Computed values

Q: What does r2SCAN on HSE06 geometries give for N on O's site next to interstitial H in α-quartz SiO2 (space group P3221) (charge -1, spin 1/2, about C1 symmetry, nucleus: O with 2 Si at 1.60 to 1.62 Å, 3.63 Å from the atom with the most spin) (remark: this charge is never the stable one; in a test radical the isotropic part was over 25% off the all-electron value)?
A: The ¹⁷O A_iso is -15.6 MHz and the A_dip(¹⁷O) (A∥ = A_iso + 2A_dip) is -0.44 MHz.